Calculated properties

With evGW0@r²SCAN, we obtain for Au2InAsS4 in P1, #1 a calculated E_gap of 1.9 eV. With HSE06, we obtain for Nb2LuLaS8 in I-4, #82 a calculated E_gap of 1.8 eV. Calculations on BiLuRa2O6 in Fm-3m, #225 with PBEsol yield a calculated E_gap of 1.6 eV. Calculations on ordered BaCdZn0.5Hg0.5Au2 in C222, #21 with HSE06 yield a calculated E_gap of 0.0 eV.